Within r²SCAN+rVV10, Ba6Ag2Zn [Fmmm] is found to have a 5p orbital population per Ba atom (occupied states) of 6.0, a barium 5p band centre (filled states only, Fermi level at zero) of -14.41 eV, a 4d orbital population per Ag atom (occupied states) of 9.9, a silver 4d band centre (filled states only, Fermi level at zero) of -4.85 eV, a 3d orbital population per Zn atom (occupied states) of 10 and a zinc 3d band centre (filled states only, Fermi level at zero) of -7.15 eV.
Within DFT (r2SCAN), rhombohedral O8 Ra3 Ta2 [No. 166] is found to have a 5d orbital population per Ta atom (occupied states) of 2.6, a Ta 5d-band center vs. VBM (occupied states) of -2.24 eV, a 2p orbital population per O atom (occupied states) of 5.1 and an O 2p-band center vs. VBM (occupied states) of -1.24 eV.
Within r²SCAN+rVV10, LaYGeSe [R3m] is found to have a 5d orbital population per La atom (occupied states) of 2.0, a 4f orbital population per La atom (occupied states) of 0.2, a lanthanum 4f band centre (filled states only, Fermi level at zero) of -1.43 eV, a 4d orbital population per Y atom (occupied states) of 1.9, a 4s orbital population per Ge atom (occupied states) of 1.4 and a germanium 4s band centre (filled states only, Fermi level at zero) of -7.41 eV.
Within r²SCAN+rVV10, monoclinic Ag2 Ba3 Te4 [No. 12] is found to have a 5p orbital population per Te atom (occupied states) of 5.3 and a Te 5p-band center vs. VBM (occupied states) of -1.66 eV.
tetragonal Au2 Ba1 Y1 [No. 123] was studied in DFT (r2SCAN), where its 5p orbital population per Ba atom (occupied states) equals 6.0, its barium 5p band centre (filled states only, Fermi level at zero) equals -14.19 eV, its 4d orbital population per Y atom (occupied states) equals 2.3, its yttrium 4d band centre (filled states only, Fermi level at zero) equals -2.63 eV, its 5d orbital population per Au atom (occupied states) equals 9.7 and its gold 5d band centre (filled states only, Fermi level at zero) equals -4.83 eV.
Within r²SCAN+rVV10, triclinic C14H13O5P [No. 2] is found to have a 2p orbital population per O atom (occupied states) of 4.8 and an O 2p-band center vs. VBM (occupied states) of -4.36 eV.
monoclinic Al1 B1 H5 N1 O9 P2 [No. 14] was studied in DFT (r2SCAN), where its 2p orbital population per B atom (occupied states) equals 1.1, its B 2p-band center vs. VBM (occupied states) equals -6.59 eV, its 3p orbital population per P atom (occupied states) equals 1.1, its P 3p-band center vs. VBM (occupied states) equals -5.40 eV, its 2p orbital population per O atom (occupied states) equals 5.0 and its O 2p-band center vs. VBM (occupied states) equals -3.10 eV.
Within r²SCAN+U+rVV10, monoclinic Cl8 Mn1 Np2 [No. 12] is found to have a 3d orbital population per Mn atom (occupied states) of 5.2, a Mn 3d-band center vs. VBM (occupied states) of -4.18 eV, a 6d orbital population per Np atom (occupied states) of 1.7, a 5f orbital population per Np atom (occupied states) of 4.2, a Np 5f-band center vs. VBM (occupied states) of -0.32 eV and a 3p orbital population per Cl atom (occupied states) of 5.4.
tetragonal Hf3 Nb1 Zn2 [No. 123] was studied in DFT (r2SCAN), where its 5d orbital population per Hf atom (occupied states) equals 3.3, its hafnium 5d band centre (filled states only, Fermi level at zero) equals -1.69 eV, its 4d orbital population per Nb atom (occupied states) equals 4.4, its niobium 4d band centre (filled states only, Fermi level at zero) equals -1.42 eV, its 3d orbital population per Zn atom (occupied states) equals 9.9 and its zinc 3d band centre (filled states only, Fermi level at zero) equals -7.23 eV.
Within r²SCAN+rVV10, monoclinic Cm(NO3)(OH)2 [No. 4] is found to have a Cm 6d PDOS per atom integrated over occupied states of 1.1, an occupied Cm 6d band center relative to the VBM of -3.68 eV, a Cm 5f PDOS per atom integrated over occupied states of 7.1, an occupied Cm 5f band center relative to the VBM of -0.62 eV, a 2p orbital population per N atom (occupied states) of 1.8 and a N 2p-band center vs. VBM (occupied states) of -8.53 eV.
orthorhombic Ba2 Cu2 In1 [No. 65] was studied in DFT (r2SCAN), where its 5p orbital population per Ba atom (occupied states) equals 6.0, its barium 5p band centre (filled states only, Fermi level at zero) equals -13.87 eV, its 3d orbital population per Cu atom (occupied states) equals 9.9, its copper 3d band centre (filled states only, Fermi level at zero) equals -2.82 eV, its 5s orbital population per In atom (occupied states) equals 1.7 and its indium 5s band centre (filled states only, Fermi level at zero) equals -5.06 eV.
Within DFT (r2SCAN), cubic Nb1 V1 Zn4 [No. 216] is found to have a 4d orbital population per Nb atom (occupied states) of 4.9, a niobium 4d band centre (filled states only, Fermi level at zero) of -1.57 eV, a 3d orbital population per V atom (occupied states) of 4.1, a vanadium 3d band centre (filled states only, Fermi level at zero) of -1.00 eV, a 3d orbital population per Zn atom (occupied states) of 9.9 and a zinc 3d band centre (filled states only, Fermi level at zero) of -7.45 eV.
Within DFT (r2SCAN), Sc2TiZn [P4/mmm] is found to have a 3d orbital population per Sc atom (occupied states) of 2.0, a scandium 3d band centre (filled states only, Fermi level at zero) of -1.13 eV, a 3d orbital population per Ti atom (occupied states) of 2.9, a titanium 3d band centre (filled states only, Fermi level at zero) of -0.76 eV, a 3d orbital population per Zn atom (occupied states) of 9.9 and a zinc 3d band centre (filled states only, Fermi level at zero) of -7.12 eV.
triclinic C12H9BBr6MoN4O2 [No. 2] was studied in r²SCAN+rVV10, where its 4p orbital population per Br atom (occupied states) equals 4.9 and its Br 4p-band center vs. VBM (occupied states) equals -3.34 eV.
Within r²SCAN+rVV10, monoclinic Rb1 Sb1 Tl1 [No. 12] is found to have a 4p orbital population per Rb atom (occupied states) of 6.0, a rubidium 4p band centre (filled states only, Fermi level at zero) of -12.34 eV, a 6s orbital population per Tl atom (occupied states) of 1.7, a thallium 6s band centre (filled states only, Fermi level at zero) of -5.89 eV, a 6p orbital population per Tl atom (occupied states) of 1.6 and a 5s orbital population per Sb atom (occupied states) of 1.6.
cubic Au3 Nd3 Sb4 [No. 220] was studied in r²SCAN+rVV10, where its 5p orbital population per Sb atom (occupied states) equals 3.7 and its Sb 5p-band center vs. VBM (occupied states) equals -2.48 eV.
orthorhombic Ac2 C1 Cl1 N3 [No. 65] was studied in DFT (r2SCAN), where its 2p orbital population per N atom (occupied states) equals 3.8, its N 2p-band center vs. VBM (occupied states) equals -3.20 eV, its 3p orbital population per Cl atom (occupied states) equals 5.4 and its Cl 3p-band center vs. VBM (occupied states) equals -4.20 eV.
tetragonal Al1 Ga3 La2 Pd4 [No. 115] was studied in DFT (r2SCAN), where its 4s orbital population per Ga atom (occupied states) equals 1.2, its gallium 4s band centre (filled states only, Fermi level at zero) equals -6.61 eV, its 4p orbital population per Ga atom (occupied states) equals 2.1, its gallium 4p band centre (filled states only, Fermi level at zero) equals -2.64 eV, its 3p orbital population per Al atom (occupied states) equals 2.0 and its aluminum 3p band centre (filled states only, Fermi level at zero) equals -2.74 eV.
orthorhombic Ba2 Pd1 Zn3 [No. 69] was studied in DFT (r2SCAN), where its 5p orbital population per Ba atom (occupied states) equals 6.0, its barium 5p band centre (filled states only, Fermi level at zero) equals -13.92 eV, its 4d orbital population per Pd atom (occupied states) equals 9.7, its palladium 4d band centre (filled states only, Fermi level at zero) equals -2.75 eV, its 3d orbital population per Zn atom (occupied states) equals 10 and its zinc 3d band centre (filled states only, Fermi level at zero) equals -7.42 eV.
monoclinic As6 Ca3 Hf1 Th2 [No. 12] was studied in r²SCAN+rVV10, where its 4p orbital population per As atom (occupied states) equals 4.2 and its As 4p-band center vs. VBM (occupied states) equals -1.93 eV.
Sr3As2 [Pnma] was studied in r²SCAN+rVV10, where its 4s orbital population per As atom (occupied states) equals 1.8, its As 4s-band center vs. VBM (occupied states) equals -9.15 eV, its 4p orbital population per As atom (occupied states) equals 4.9 and its As 4p-band center vs. VBM (occupied states) equals -1.07 eV.
Within DFT (r2SCAN), stannite Cu2CoSnS4 is found to have a 3d orbital population per Cu atom (occupied states) of 9.7, a Cu 3d-band center vs. VBM (occupied states) of -1.98 eV, a 3d orbital population per Co atom (occupied states) of 7.5, a Co 3d-band center vs. VBM (occupied states) of -2.77 eV, a 5s orbital population per Sn atom (occupied states) of 1.3 and a Sn 5s-band center vs. VBM (occupied states) of -8.90 eV.
hexagonal Au3 Ga6 Y2 [No. 189] was studied in DFT (r2SCAN), where its 4d orbital population per Y atom (occupied states) equals 2.0, its yttrium 4d band centre (filled states only, Fermi level at zero) equals -2.56 eV, its 5d orbital population per Au atom (occupied states) equals 9.5, its gold 5d band centre (filled states only, Fermi level at zero) equals -5.59 eV, its 4s orbital population per Ga atom (occupied states) equals 1.1 and its gallium 4s band centre (filled states only, Fermi level at zero) equals -6.66 eV.
Within DFT (r2SCAN), monoclinic Rh1 Sn1 Y2 [No. 11] is found to have a 5p orbital population per Sn atom (occupied states) of 3.1 and a tin 5p band centre (filled states only, Fermi level at zero) of -2.31 eV.
Within DFT (r2SCAN), cubic O3 Pr2 [No. 206] is found to have a 5d orbital population per Pr atom (occupied states) of 1.2, a Pr 5d-band center vs. VBM (occupied states) of -1.63 eV, a 2p orbital population per O atom (occupied states) of 4.9 and an O 2p-band center vs. VBM (occupied states) of -1.09 eV.
Within DFT (r2SCAN), NbRuGe [Ima2] is found to have a 4d orbital population per Nb atom (occupied states) of 4.2, a niobium 4d band centre (filled states only, Fermi level at zero) of -3.01 eV, a 4d orbital population per Ru atom (occupied states) of 7.3, a ruthenium 4d band centre (filled states only, Fermi level at zero) of -2.99 eV, a 4s orbital population per Ge atom (occupied states) of 1.2 and a germanium 4s band centre (filled states only, Fermi level at zero) of -10.13 eV.
CdIn4As4S [R3m] was studied in r²SCAN+rVV10, where its 4d orbital population per Cd atom (occupied states) equals 10, its Cd 4d-band center vs. VBM (occupied states) equals -8.60 eV, its 5s orbital population per In atom (occupied states) equals 1.0, its In 5s-band center vs. VBM (occupied states) equals -6.03 eV, its 5p orbital population per In atom (occupied states) equals 1.7 and its 4s orbital population per As atom (occupied states) equals 1.5.
tetragonal La1 Mo1 P2 Ru1 [No. 119] was studied in DFT (r2SCAN), where its 5d orbital population per La atom (occupied states) equals 2.1, its lanthanum 5d band centre (filled states only, Fermi level at zero) equals -2.75 eV, its 4f orbital population per La atom (occupied states) equals 0.2, its lanthanum 4f band centre (filled states only, Fermi level at zero) equals -1.82 eV, its 4d orbital population per Mo atom (occupied states) equals 5.6 and its molybdenum 4d band centre (filled states only, Fermi level at zero) equals -2.50 eV.
Within DFT (r2SCAN), tetragonal Al1 La2 Pd4 Sn3 [No. 115] is found to have a 3p orbital population per Al atom (occupied states) of 2.1, an aluminum 3p band centre (filled states only, Fermi level at zero) of -2.67 eV, a 5s orbital population per Sn atom (occupied states) of 1.3, a tin 5s band centre (filled states only, Fermi level at zero) of -7.73 eV, a 5p orbital population per Sn atom (occupied states) of 2.7 and a tin 5p band centre (filled states only, Fermi level at zero) of -2.75 eV.
Within DFT (r2SCAN), ullmannite-type IrSbSe [P213] is found to have a 5d orbital population per Ir atom (occupied states) of 8.0, an Ir 5d-band center vs. VBM (occupied states) of -2.33 eV, a 5s orbital population per Sb atom (occupied states) of 1.6, a Sb 5s-band center vs. VBM (occupied states) of -9.12 eV, a 5p orbital population per Sb atom (occupied states) of 3.0 and a Sb 5p-band center vs. VBM (occupied states) of -3.24 eV.
Within r²SCAN+rVV10, CaZn2Br6·6H2O [C2/m] is found to have a 4p orbital population per Br atom (occupied states) of 5.6 and a Br 4p-band center vs. VBM (occupied states) of -1.16 eV.
cubic Co1 Sc1 Zn1 Zr1 [No. 216] was studied in DFT (r2SCAN), where its 3d orbital population per Zn atom (occupied states) equals 9.9 and its zinc 3d band centre (filled states only, Fermi level at zero) equals -7.35 eV.